First-principles data

## YAl3N4 in Cm, Cr on Al's site, an ordered alloy, on the 2a site with 4 N neighbours at a mean 1.95 Å
DD-RSH-CAM results
remark: this method missed its lab check
lower limit of the stable charge states: -1 e

## ferroelectric lithium metatantalate, Cu-for-Li substitution (Cu_Li)
DD-RSH-CAM results
remark: a further charge may be stable; this method missed its lab check
lower limit of the stable charge states: 0.00 e

## hexagonal La2O3 in P-3m1, vanadium (V, which isn't a vacancy) on La's site
DD-RSH-CAM results
remark: a charge may not be stable; this method missed its lab check
lower limit of the stable charge states: -4 e

## monoclinic hafnium dioxide, Se-for-O substitution (Se_O), 4e site, 3 Hf + 1 O neighbors, mean distance 2.19 Å
r2SCAN with HSE06 band edges results
remark: a further charge may be stable; a charge may not be stable
lower limit of the stable charge states: -2 e

## germanium-I, substitutional Fe atom (Fe_Ge)
DD-RSH-CAM results
remark: a further charge may be stable; a charge may not be stable; this method missed its lab check
lower limit of the stable charge states: -2 e

## zinc-blende gallium(III) antimonide, Ti in an interstitial position (Ti_i)
HSE06 results
remark: a lower state may be missing; a further charge may be stable; this method missed its lab check
lower limit of the stable charge states: 0.00 e

## α-AlF3 in R-3c, interstitial Mo
HSE06 results
remark: a lower state may be missing; a charge may not be stable; this method missed its lab check
lower limit of the stable charge states: -3 e

## monoclinic GaAl7N8 in Cm, monoclinic, Mo in an interstitial position (Mo_i), alloy with an ordered atomic arrangement
DD-RSH-CAM results
remark: a lower state may be missing; a charge may not be stable; a further charge may be stable; this method missed its lab check
lower limit of the stable charge states: -2 e